Computed values

- Li3TlTeSe2 [P4/mmm]: revPBE (remark: doubtful: the cell and its end members may not have kept one structure) energy of mixing from Li3TlTe3 and Li3TlSe3 in the Pm-3m structure 18.11 meV/atom